Computed values

Task: estimate the HSE06 on r²SCAN geometries result for a Zn atom (bonded to 4 O; 3.47 Å from the defect) at interstitial H (charge -1; as H on metal; nearest metals Zn at 1.6 Å, Zn at 1.6 Å, Zn at 2.6 Å, Zn at 2.7 Å and Zn at 2.9 Å) in a-InZnO (In:Zn = 1:5) (remark: such values missed their lab check; a learned potential made the glass; the structure isn't a minimum in HSE06; usually not the lowest form at this charge; includes a lasting rearrangement of the glass).
Answer: ⁶⁷Zn quadrupole coupling constant (C_Q) 23.1 MHz

Q: What does LAK on r²SCAN geometries give for a Zn atom (bonded to 4 O at 1.94 to 2.05 Å) in a-GaZnO (Ga:Zn = 1:5) (defect-free quenched configuration #4) (remark: such values missed their lab check; a learned potential made the glass)?
A: The ⁶⁷Zn quadrupole coupling constant (C_Q) is 24.4 MHz.

Task: estimate the HSE06 on r²SCAN geometries result for a Zn atom (neighbours O at 1.96, 2.00, 2.03 and 2.04 Å; nearest metal Zn at 2.60 Å; 2.56 Å from the defect) at interstitial H (charge +1; as a hydroxyl; nearest metals Zn at 2.5 Å, Zn at 2.6 Å, Zn at 2.6 Å, Zn at 2.7 Å and Zn at 2.9 Å) in a-InZnO (In:Zn = 1:2) (remark: such values missed their lab check; a learned potential made the glass).
Answer: ⁶⁷Zn quadrupole coupling constant (C_Q) 24.5 MHz and electric-field-gradient (EFG) asymmetry η 0.47

Q: What does DFT-r2SCAN give for a Zn atom (bonded to 4 O; 2.58 Å from the defect) at interstitial H (charge +1; as a hydroxyl; nearest metals Zn at 2.4 Å, Zn at 2.4 Å, Zn at 2.6 Å, Zn at 2.6 Å and In at 2.6 Å) in amorphous In-Zn oxide (In:Zn = 1:3) (remark: such values missed their lab check; a learned potential made the glass)?
A: The ⁶⁷Zn quadrupole coupling constant (C_Q) is 23.6 MHz and the electric-field-gradient (EFG) asymmetry η is 0.39.

Q: What does DFT-r2SCAN give for a Zn atom (bonded to 4 O; 3.67 Å from the defect) at an O vacancy (charge 0; the missing O was bonded to 4 Zn; nearest metals Zn at 1.4 Å, Zn at 1.4 Å, Zn at 1.7 Å, Zn at 3.1 Å and Zn at 3.4 Å) in a-GaZnO (Ga:Zn = 1:2) (remark: such values missed their lab check; a learned potential made the glass)?
A: The ⁶⁷Zn quadrupole coupling constant (C_Q) is 17.8 MHz and the electric-field-gradient (EFG) asymmetry η is 0.50.

Q: What does LAK on r²SCAN geometries give for a Zn atom (with a share of the trapped electrons; neighbours O at 1.95 and 2.01 Å; nearest metal Zn at 2.43 Å; 1.57 Å from the defect) at an O vacancy (charge 0; the missing O was bonded to 1 In, 1 Ga and 2 Zn; nearest metals Zn at 1.6 Å, Zn at 1.6 Å, In at 2.0 Å, Ga at 2.3 Å and Zn at 3.3 Å) in amorphous In-Ga-Zn oxide (In:Ga:Zn = 2:1:3) (remark: such values missed their lab check; a learned potential made the glass)?
A: The ⁶⁷Zn quadrupole coupling constant (C_Q) is 37.8 MHz and the electric-field-gradient (EFG) asymmetry η is 0.46.

Q: What does DFT-r2SCAN give for a Zn atom (bonded to 4 O; 2.93 Å from the defect) at interstitial H (charge +1; as a hydroxyl; nearest metals Ga at 2.5 Å, Ga at 2.6 Å, Ga at 2.7 Å, Zn at 2.9 Å and Ga at 2.9 Å) in a-GaZnO (Ga:Zn = 2:1) (remark: such values missed their lab check; a learned potential made the glass; includes a lasting rearrangement of the glass)?
A: The ⁶⁷Zn quadrupole coupling constant (C_Q) is -27.6 MHz and the electric-field-gradient (EFG) asymmetry η is 0.36.

Q: What does HSE06 on r²SCAN geometries give for a Zn atom (bonded to 4 O; 2.53 Å from the defect) (the lower in coupling of 2 such) at an O vacancy holding two H (charge +2; as one H on metal and a hydroxyl; the missing O was bonded to 1 Ga and 2 Zn; nearest metals Ga at 1.7 Å, Zn at 2.1 Å, Zn at 2.1 Å, Zn at 2.9 Å and Zn at 3.8 Å) in a-GaZnO (Ga:Zn = 1:1) (remark: such values missed their lab check; a learned potential made the glass)?
A: The ⁶⁷Zn quadrupole coupling constant (C_Q) is -30.4 MHz.

Q: What does LAK on r²SCAN geometries give for a Zn atom (bonded to 4 O; 3.20 Å from the defect) at interstitial H (charge +1; as a hydroxyl; nearest metals In at 2.6 Å, Zn at 2.6 Å, In at 2.7 Å, In at 2.7 Å and In at 3.0 Å) in amorphous In-Zn oxide (In:Zn = 2:1) (remark: such values missed their lab check; a learned potential made the glass; includes a lasting rearrangement of the glass)?
A: The ⁶⁷Zn quadrupole coupling constant (C_Q) is 19.3 MHz.

Task: estimate the r²SCAN with semicore states result for a Zn atom (bonded to 4 O at 1.94 to 2.08 Å) in amorphous In-Ga-Zn oxide (In:Ga:Zn = 1:3:6) (defect-free, quenched sample 7) (remark: such values missed their lab check; a learned potential made the glass).
Answer: ⁶⁷Zn quadrupole coupling constant (C_Q) 19.7 MHz